Relaxed structures from a DFT study of F on O's site in a stack of monoclinic HfO2(010) between TiN(001) electrodes with 3.7 more O per nm²

They can include metastable forms and reference structures, such as a clean host or a free molecule. Learned potentials proposed many of the starting structures, and made any amorphous part.

A periodic cell (FHf56N60O119Ti60), relaxed in HSE06:
296
Lattice="10.59 0 0 3.6134 10.0883 0 -0.6001 1.0899 30.2853" pbc="T T T"
Ti 6.72 0.833 0.024
Ti 2.527 1.529 0.011
Ti 4.895 3.24 0.036
Ti 9.623 6.545 0.009
Ti 5.606 7.611 0.007
N 8.71 0.339 0.098
N 4.63 1.194 0.149
N 2.901 3.735 0.115
N 11.765 6.193 0.113
N 7.621 7.068 0.125
N 3.479 7.957 0.108
N 5.863 9.641 0.14
N 11.101 2.035 0.151
N 6.985 2.866 0.152
N 9.355 4.523 0.163
N 5.264 5.409 0.194
N 9.978 8.724 0.18
N 6.679 0.765 2.131
N 2.562 1.613 2.129
N 9.044 2.444 2.131
N 4.929 3.283 2.139
N 11.42 4.124 2.13
N 3.196 5.827 2.131
N 9.67 6.628 2.127
N 5.557 7.514 2.112
N 12.024 8.32 2.124
N 3.799 10.021 2.126
Ti 8.734 0.329 2.204
Ti 4.627 1.159 2.226
Ti 11.092 2.028 2.201
Ti 6.986 2.883 2.236
Ti 2.868 3.717 2.215
Ti 9.366 4.533 2.226
N 7.295 4.967 2.164
Ti 5.255 5.421 2.228
Ti 11.731 6.214 2.218
Ti 7.611 7.07 2.228
Ti 3.493 7.942 2.217
Ti 9.975 8.731 2.232
N 7.928 9.169 2.155
Ti 5.853 9.603 2.215
Ti 5.549 7.497 4.226
N 8.723 0.34 4.276
Ti 6.672 0.76 4.285
N 4.614 1.178 4.275
Ti 2.555 1.613 4.286
N 11.092 2.022 4.277
Ti 9.041 2.428 4.281
N 6.98 2.859 4.289
Ti 4.914 3.279 4.269
N 2.871 3.704 4.266
Ti 11.42 4.103 4.297
N 9.348 4.533 4.282
Ti 7.282 4.946 4.314
N 5.239 5.387 4.275
Ti 3.187 5.802 4.302
N 11.714 6.218 4.266
Ti 9.65 6.631 4.269
N 7.602 7.06 4.279
N 3.492 7.912 4.265
Ti 12.02 8.332 4.261
N 9.968 8.739 4.283
Ti 7.926 9.173 4.302
N 5.86 9.59 4.268
Ti 3.799 10.025 4.318
Ti 8.696 0.329 6.35
Ti 4.618 1.164 6.33
Ti 6.971 2.846 6.341
Ti 2.877 3.71 6.322
Ti 9.337 4.529 6.336
Ti 5.249 5.408 6.322
Ti 11.686 6.228 6.316
Ti 7.582 7.054 6.329
Ti 3.491 7.92 6.319
Ti 9.957 8.719 6.33
Ti 5.878 9.532 6.321
N 6.66 0.743 6.441
N 2.557 1.584 6.418
Ti 11.078 2.012 6.363
N 9.03 2.429 6.444
N 4.919 3.28 6.425
N 11.405 4.117 6.436
N 7.283 4.942 6.44
N 3.171 5.817 6.39
N 9.642 6.628 6.421
N 5.536 7.483 6.395
N 12.012 8.316 6.433
N 7.92 9.151 6.431
N 3.795 10.004 6.415
N 8.709 0.308 8.372
N 4.61 1.174 8.434
N 2.886 3.713 8.368
N 9.362 4.505 8.434
N 5.217 5.395 8.417
Ti 3.187 5.867 8.425
N 11.665 6.23 8.405
N 7.557 7.046 8.398
N 5.87 9.568 8.383
Ti 2.619 1.491 8.471
N 6.943 2.819 8.502
Ti 4.834 3.323 8.544
Ti 11.456 4.185 8.543
Ti 9.617 6.565 8.548
N 3.468 7.925 8.463
N 9.972 8.711 8.49
Ti 3.763 9.931 8.475
Ti 6.668 0.767 8.567
N 0.508 2.005 8.554
Ti 9.016 2.474 8.557
Ti 7.235 4.925 8.562
Ti 11.939 8.303 8.569
Ti 7.937 9.145 8.558
Ti 5.6 7.487 8.667
O 2.967 6.079 10.345
O 9.293 6.646 10.414
O 5.431 7.651 10.438
O 2.492 1.354 10.451
O 9.121 2.204 10.472
O 4.688 3.426 10.533
O 1.241 3.917 10.47
O 7.297 4.576 10.455
O 8.147 9.225 10.488
O 3.601 9.973 10.47
O 6.912 0.771 10.551
O 11.94 8.484 10.608
Hf 0.597 2.055 10.831
Hf 3.635 7.809 11.205
Hf 6.447 2.738 11.346
Hf 9.856 8.369 11.391
Hf 3.088 4.523 11.589
Hf 12.383 10.453 11.61
Hf 7.173 10.446 11.897
Hf 8.207 5.589 11.959
O 5.177 1.479 12.454
O 4.131 6.245 12.489
O 10.401 1.425 12.582
O 9.737 6.794 12.743
O 7.735 1.744 12.937
O 6.707 4.126 12.88
O 3.068 9.009 12.89
O 5.86 9.259 12.933
O 11.064 9.307 12.91
O 1.578 4.321 13.014
O 9.282 4.289 13.026
O 8.489 9.129 13.003
O 2.48 1.645 13.153
O 4.13 3.85 13.182
O 6.984 6.614 13.152
F 12.275 6.789 13.176
Hf 5.33 5.43 13.916
Hf 4.541 10.511 13.947
Hf 10.735 5.473 13.981
Hf 9.785 10.569 13.984
Hf 8.006 3.278 14.41
Hf 7.094 8.258 14.398
Hf 2.665 3.239 14.485
Hf 12.407 8.373 14.48
O 0.964 2.127 15.149
O 6.29 2.178 15.095
O 5.379 7.188 15.053
O 10.79 7.204 15.175
O 3.248 9.654 15.446
O 4.109 4.632 15.55
O 6.776 4.602 15.52
O 9.431 4.604 15.498
O 8.547 9.655 15.478
O 11.187 9.709 15.53
O 1.439 4.61 15.603
O 5.899 9.623 15.564
O 8.906 2.138 15.848
O 3.636 2.125 15.905
O 2.768 7.201 15.864
O 8.057 7.187 15.874
Hf 5.323 3.208 16.575
Hf 10.614 3.204 16.588
Hf 4.477 8.238 16.558
Hf 9.758 8.243 16.573
Hf 2.732 5.486 17.034
Hf 8.022 5.477 17.02
Hf 7.181 10.508 17.028
Hf 12.466 10.546 17.042
O -0.036 1.491 17.729
O 5.288 1.484 17.715
O 4.442 6.544 17.716
O 9.721 6.535 17.72
O 1.283 4.076 18.097
O 6.578 4.086 18.067
O 9.219 4.086 18.149
O 3.082 9.132 18.121
O 5.733 9.117 18.077
O 8.382 9.124 18.142
O 11.03 9.136 18.058
O 3.931 4.089 18.158
O 2.622 1.473 18.503
O 7.914 1.491 18.506
O 1.776 6.526 18.506
O 7.077 6.517 18.501
Hf 5.354 5.458 19.185
Hf 10.646 5.461 19.188
Hf 4.515 10.498 19.18
Hf 9.806 10.507 19.187
Hf 2.642 3.197 19.618
Hf 7.937 3.212 19.628
Hf 7.096 8.242 19.611
Hf 12.391 8.246 19.613
O 0.933 2.121 20.329
O 6.223 2.134 20.328
O 5.387 7.168 20.32
O 10.677 7.179 20.315
O 4.07 4.577 20.672
O 9.368 4.58 20.678
O 3.23 9.617 20.652
O 5.869 9.612 20.737
O 8.52 9.625 20.659
O 11.168 9.62 20.74
O 1.413 4.564 20.757
O 6.712 4.574 20.76
O 3.568 2.13 21.096
O 8.883 2.135 21.079
O 2.733 7.164 21.077
O 8.031 7.171 21.083
Hf 5.265 3.189 21.787
Hf 10.576 3.176 21.782
Hf 4.425 8.221 21.765
Hf 9.726 8.225 21.777
Hf 2.669 5.446 22.221
Hf 7.974 5.479 22.23
Hf 7.119 10.495 22.214
Hf 12.425 10.517 22.218
O -0.083 1.487 22.975
O 5.177 1.512 22.974
O 4.353 6.522 22.959
O 9.656 6.536 22.97
O 1.238 4.028 23.305
O 3.868 4.05 23.314
O 6.52 4.064 23.316
O 9.193 4.093 23.341
O 3.025 9.111 23.286
O 5.676 9.083 23.259
O 8.328 9.116 23.27
O 10.99 9.105 23.27
O 7.834 1.523 23.615
O 1.661 6.509 23.611
O 2.532 1.426 23.697
O 6.985 6.516 23.655
Hf 9.797 10.483 24.335
Hf 5.304 5.443 24.375
Hf 10.622 5.422 24.397
Hf 4.452 10.407 24.384
Hf 2.633 3.117 24.816
Hf 7.951 3.224 24.813
Hf 7.118 8.24 24.821
Hf 12.39 8.192 24.803
O 10.779 7.124 25.647
O 6.43 1.954 25.728
O 5.496 7.027 25.652
O 8.602 9.532 25.74
O 1.068 1.823 25.846
O 4.017 4.479 25.792
O 3.268 9.331 25.791
O 1.365 4.343 25.921
O 9.378 4.583 25.89
O 5.826 9.517 25.869
O 11.208 9.686 25.863
O 2.784 6.821 26.023
O 9.037 2.115 26.086
O 6.704 4.457 26.063
O 8.208 7.099 26.065
O 3.664 2.049 26.318
Hf 4.266 8 26.872
Hf 9.779 8.355 26.853
Hf 5.229 3.165 26.971
Hf 10.504 3.142 27.232
Hf 7.924 1.053 27.42
Hf 2.542 5.27 27.404
Hf 8.125 5.585 27.386
Hf 5.96 10.877 27.405
O 9.837 1.259 28.289
O 6.323 2.031 28.32
O 1.684 2.54 28.314
O 8.719 3.777 28.319
O 4.119 4.264 28.349
O 11.212 5.026 28.265
O 11.054 9.368 28.334
O 6.523 5.976 28.423
O 3.063 6.969 28.406
O 9.114 7.227 28.395
O 5.017 9.111 28.362
O 7.518 10.338 28.436
Ti 10.944 5.248 30.172
Ti 6.584 6.073 30.229
Ti 7.452 10.248 30.234
Ti 3.101 11.091 30.17
Ti 8.484 3.632 30.28
Ti 2.671 6.988 30.281
Ti 11.364 9.345 30.278
